reaction [Fe(C6H5O7)(H2O)3]⁻(aq) ⇌ [Fe(C6H5O7)(OH)(H2O)2]²⁻(aq) + H⁺(aq), ligand, in any protonation state: citrate
functional: ωB97M-V/SMD//B3LYP-D4 with no outer waters and a literature proton hydration energy
remark: this method missed its lab check; the method's mean absolute error on like measurements is 4.1 log units
pKa value at 25 °C: 9.7
Δ_rG⦵(25 °C): 55.1 kJ/mol

acid–base equilibrium [Co(C2H4NO2)(H2O)4]²⁺ ⇌ H⁺ + [Co(C2H4NO2)(OH)(H2O)3]⁺ in aqueous medium, ligand, in any protonation state: glycinate
functional: r2SCAN-D4/SMD//B3LYP-D4 with no outer waters and a literature proton hydration energy
remark: the same calculation in ωB97M-V/SMD missed its lab check; the method's mean absolute error on like measurements is 4.0 log units
pKa value at 25 °C: -0.4

the aqueous equilibrium [Cr(C6H5O2)(H2O)4]²⁺ ⇌ [Cr(C6H4O2)(H2O)4]⁺ + H⁺, ligand, in any protonation state: catecholate
functional: ωB97M-V/C-PCM//B3LYP-D4 with no outer waters and a literature proton hydration energy
remark: the same calculation in ωB97M-V/SMD missed its lab check
pKa value at 25 °C: -10.9

the aqueous equilibrium [Hf(C6H4O2)2(H2O)3] ⇌ [Hf(C6H4O2)2(OH)(H2O)2]⁻ + H⁺, ligand, in any protonation state: catecholate
functional: ωB97M-V/SMD//B3LYP-D4 with 12 explicit outer waters
remark: this method missed its lab check; the method's mean absolute error on like measurements is 1.6 log units
pKa value at 25 °C: 4.9
Δ_rG⦵(25 °C): 28.1 kJ/mol

ionization equilibrium [Pd(C2H3O2)(H2O)3]⁺ ⇌ H⁺ + [Pd(C2H3O2)(OH)(H2O)2] in aqueous media, ligand, in any protonation state: acetate
functional: ωB97M-V/C-PCM//B3LYP-D4 with no outer waters and a literature proton hydration energy
remark: the same calculation in ωB97M-V/SMD missed its lab check
pKa value at 25 °C: -0.4

ionization of [Pd(C3H2O4)(H2O)2] in water to its conjugate base [Pd(C3H2O4)(OH)(H2O)]⁻ and H⁺, ligand, in any protonation state: malonate
functional: LC-ωPBE-D3(BJ)/SMD//B3LYP-D4 with no outer waters and a literature proton hydration energy
remark: the same calculation in ωB97M-V/SMD missed its lab check; the method's mean absolute error on like measurements is 4.1 log units
pKa value at 25 °C: 7.0

ionization equilibrium [Ca(H3SiO4)(H2O)6]⁺ ⇌ H⁺ + [Ca(H2SiO4)(H2O)6] in aqueous media, ligand, in any protonation state: silicate
functional: ωB97M-V/C-PCM//B3LYP-D4 with no outer waters and a literature proton hydration energy
remark: the same calculation in ωB97M-V/SMD missed its lab check
pKa value at 25 °C: 14.6

[Cd(C2H3O2)(H2O)6]⁺(aq) ⇌ [Cd(C2H3O2)(OH)(H2O)3](aq) + 2 H2O + H⁺(aq), ligand, in any protonation state: acetate
functional: DLPNO-CCSD(T)/CBS//B3LYP-D4 plus ωB97M-V/SMD solvation with no outer waters and a literature proton hydration energy
remark: the same calculation in ωB97M-V/SMD missed its lab check; the method's mean absolute error on like measurements is 4.4 log units
pKa value at 25 °C: 6.7

the aqueous equilibrium [Hg(C2HO4)(H2O)5]⁺ ⇌ [Hg(C2O4)(H2O)3] + 2 H2O + H⁺, ligand, in any protonation state: oxalate
functional: ωB97M-V/SMD//B3LYP-D4 with 12 explicit outer waters plus a DLPNO-CCSD(T) correction found without them
remark: the same calculation in ωB97M-V/SMD missed its lab check; the method's mean absolute error on like measurements is 1.9 log units
pKa value at 25 °C: -2.3

the aqueous equilibrium [Ce(C2O4)(H2O)7]⁺ ⇌ [Ce(C2O4)(OH)(H2O)4] + 2 H2O + H⁺, ligand, in any protonation state: oxalate
functional: LC-ωPBE-D3(BJ)/SMD//B3LYP-D4 with no outer waters and a literature proton hydration energy
remark: the same calculation in ωB97M-V/SMD missed its lab check; the method's mean absolute error on like measurements is 4.1 log units; a structure keeps a stray imaginary mode
pKa value at 25 °C: 9.1

the aqueous equilibrium [Sn(HSO4)(H2O)4]⁺ ⇌ [Sn(SO4)(H2O)3] + H2O + H⁺, ligand, in any protonation state: sulfate
functional: ωB97M-V/C-PCM//B3LYP-D4 with no outer waters and a literature proton hydration energy
remark: the same calculation in ωB97M-V/SMD missed its lab check
pKa value at 25 °C: -10.5

[Au(C2H3N3)(H2O)3]³⁺(aq) ⇌ [Au(C2H3N3)(OH)(H2O)2]²⁺(aq) + H⁺(aq), ligand, in any protonation state: 1,2,4-triazole
functional: LC-ωPBE-D3(BJ)/SMD//B3LYP-D4 with no outer waters and a literature proton hydration energy
remark: the same calculation in ωB97M-V/SMD missed its lab check; the method's mean absolute error on like measurements is 4.1 log units
pKa value at 25 °C: -14.4

acid ionization of [Ga(C10H13N2O8)(H2O)] to [Ga(C10H12N2O8)]⁻ and H⁺ with loss of H2O in aqueous solution, ligand, in any protonation state: ethylenediaminetetraacetate
functional: LC-ωPBE-D3(BJ)/SMD//B3LYP-D4 with no outer waters and a literature proton hydration energy
remark: the same calculation in ωB97M-V/SMD missed its lab check; the method's mean absolute error on like measurements is 4.1 log units
pKa value at 25 °C: -3.2

[Ti(NH3)(H2O)5]³⁺(aq) ⇌ [Ti(NH3)(OH)(H2O)4]²⁺(aq) + H⁺(aq)
functional: r2SCAN-D4/SMD//B3LYP-D4 with no outer waters and a literature proton hydration energy
remark: the same calculation in ωB97M-V/SMD missed its lab check; the method's mean absolute error on like measurements is 4.0 log units
pKa value at 25 °C: -7.0

aqueous equilibrium [Pb(C2H5O7P2)(H2O)3]⁻ ⇌ [Pb(C2H4O7P2)(H2O)]²⁻ + 2 H2O + H⁺, ligand, in any protonation state: 1-hydroxyethane-1,1-diphosphonate
functional: r2SCAN-D4/SMD//B3LYP-D4 with no outer waters and a literature proton hydration energy
remark: the same calculation in ωB97M-V/SMD missed its lab check; the method's mean absolute error on like measurements is 4.0 log units
pKa value at 25 °C: 5.1

[Ba(C6H5O2)(H2O)8]⁺(aq) ⇌ [Ba(C6H4O2)(H2O)6](aq) + 2 H2O + H⁺(aq), ligand, in any protonation state: catecholate
functional: r2SCAN-D4/SMD//B3LYP-D4 with no outer waters and a literature proton hydration energy
remark: the same calculation in ωB97M-V/SMD missed its lab check; the method's mean absolute error on like measurements is 4.0 log units
pKa value at 25 °C: 10.8